Calculated properties

According to PBEsol, NbZr2N3 (C2/m) has a DOS within ~0.4 eV of EF of 0.381 states/eV per atom.
According to LAK, WGeSi (Amm2) (remark: doubtful) has a DOS within ~0.4 eV of EF of 0.118 states/eV per atom.